Computed values

hexagonal Ti (P63/mmc), Ti-site Ir at the energy barrier top for 1/3[-12-10] shear on (10-10)
functional: r2SCAN
remark: this method probably overstates the magnetism
distance from Ir to its nearest atom (on the site nearest the fault plane): 2.468 Å
distance from Ir to its nearest atom (far from the fault): 2.732 Å

an extra Ir atom in amorphous GeS2, charge +1, mean over cells' lowest sites
functional: r2SCAN
remark: this method missed its lab check; a learned potential made the glass; the guest binds to a flaw of the glass in some cells
distance from Ir to its nearest atom: 2.34 Å